- FeCo3 (P4/mmm), (001) surface, ending in Co over Co and Co and, on the other side, ending in Co over Co and Fe: DFT (r2SCAN) mean E_surf 2.71 J/m², average of the principal surface stresses (mean of both faces, tension positive) 2.7 N/m
- orthorhombic VFeP (Pnma): DFT (r2SCAN) formation energy from the elements -0.71 eV per atom
- lanthanum borogermanate stillwellite (P31), Be replacing B (Be_B), growth conditions giving the lowest defect formation energy: r²SCAN with HSE06 band edges formation energy at the VBM for charge state +1 0.63 eV, formation energy at the VBM for charge state 0 1.11 eV, formation energy at the VBM for charge state -1 2.72 eV
- (101) tetragonal Sc4O5 surface (I4/m), terminated by O over Sc, O and Sc: DFT (r2SCAN) work function Φ 2.93 eV
- macedonite (lead titanate), Ru at an interstitial site (Ru_i): r²SCAN with HSE06 band edges (remark: further charges may be stable) E(0/1+) - E_VBM 1.56 eV, E_CBM - E(0/1+) 1.50 eV
- h-barium titanate, native O interstitial (O_i): DD-RSH-CAM (remark: further charges may be stable; The perfect crystal gains by a distortion that a defect or a carrier set off in another calculation, so it is probably unstable at 0 K, and these numbers are for the undistorted form) E(2-/0) - E_VBM 3.04 eV, E_CBM - E(2-/0) 1.24 eV
- (100) tetragonal MoCr2MnAl2 surface (P4mm), terminated by half a layer of CrMnAl over MoCrAl: DFT (r2SCAN) displacement of surface chromium atoms away from the middle of the slab 0.07 Å, displacement of surface manganese atoms away from the middle of the slab 0.06 Å, displacement of surface aluminum atoms away from the middle of the slab -0.12 Å
- (001) monoclinic GdMoO4Cl surface (C2/m), terminated by O over Mo: DFT (r2SCAN) mean of the two principal surface stresses (tension positive) 0.9 N/m
- Ni0.5Mg0.5PdF6 (R-3), random alloy: r²SCAN+U mean Ni–F NN distance 1.99 Å, mean Mg–F NN distance 1.99 Å
- monoclinic Sr3Al2As4 (C2/c), Al-site vacancy (V_Al): hybrid DFT (HSE06) (remark: further charges may be stable) E(1+/3+) - E_VBM 0.12 eV, E_CBM - E(1+/3+) 1.65 eV, E(1-/1+) - E_VBM 0.56 eV, E_CBM - E(1-/1+) 1.22 eV, E(3-/1-) - E_VBM 0.75 eV, E_CBM - E(3-/1-) 1.03 eV
- orthorhombic MgSeO4 (magnesium selenate) (Pnma), Zn replacing Mg (Zn_Mg), host decomposition products as atomic reservoirs: r²SCAN with HSE06 band edges formation energy (E_F = E_g/2) 0.27 eV
- monoclinic Ba3Bi2Se6 (C2/m), Bi-site vacancy (V_Bi), 4i site at (0.37, 0, 0.45), under the growth conditions most favorable for the defect: r²SCAN+rVV10 with HSE06 band edges (remark: further charges may be stable) formation energy (E_F = E_g/2) 1.60 eV
- tetragonal CuAlGeS4 (I-4), S-site vacancy (V_S): DD-RSH-CAM E(0/2+) - E_VBM 1.01 eV, E_CBM - E(0/2+) 2.67 eV
- Ba3NiIr2O9 (P63/mmc), (0001) surface, ending in half a plane of Ni over BaO3: DFT (r2SCAN) mean of the two principal surface stresses (tension positive) -0.6 N/m
- θ-Al2O3 (C2/m), Mg on Al's site next to a vacancy of O: DFT (r2SCAN) E(1-/1+) - E_VBM 2.88 eV
- InGaZnO4 (IGZO), neutral O-site vacancy (V_O) (on the site with bonds of Ga 1.94, In 2.21, In 2.21, In 2.23 Å), ordered crystalline, charge state 0: RPA+ on r²SCAN's orbitals (remark: this method missed its lab check) formation energy E_f for μ = ½E(isolated O2) 5.04 eV
- Ti3Cu4 (I4/mmm), Cu and Ti on each other's sites, charge: 0: DFT (r2SCAN) ΔE for site exchange of a nearby atom pair 1.72 eV
- (100) cubic Sr8N4S surface (F-43m), terminated by 2 Sr over 2 N, from the bulk band edges: r²SCAN+rVV10 ionization energy 2.74 eV
- cristobalite-type BAsO4 (I-4), As vacancy, in the growth that favours it most: r²SCAN with HSE06 band edges (remark: further charges may be stable) formation energy at the VBM for charge state +3 0.16 eV, formation energy at the VBM for charge state +2 1.98 eV, formation energy at the VBM for charge state +1 3.93 eV, formation energy at the VBM for charge state 0 7.49 eV, formation energy at the VBM for charge state -1 10.91 eV, formation energy at the VBM for charge state -2 15.66 eV
- YSi3 (I4/mmm), (001) surface, ending in half a plane of Y over Y: DFT (r2SCAN) mean of the two principal surface stresses (tension positive) 1.4 N/m
- orthorhombic Zn3WN4 (Pmn21), Al replacing Zn (Al_Zn), 4b position, fractional coordinates 0.25, 0.33, 0.5, equilibrated with the material's decomposition products: r²SCAN with HSE06 band edges (remark: further charges may be stable) formation energy (E_F = E_g/2) 0.06 eV
- kalininite (zinc thiochromite), (100) face, terminated by half a layer of Zn over 2 S, from the bulk band edges: hybrid DFT (HSE06) ionization energy 6.57 eV
- antifluorite Li2Se (Fm-3m), (111) surface, ending in Li over Se, from the bulk band edges: DFT (r2SCAN) ionization energy 4.71 eV
- (001) tetragonal AgIn3As2Te2 surface (P-4m2), terminated by half a layer of Ag over Te: r²SCAN+rVV10 mean of the two principal surface stresses (tension positive) 0.0 N/m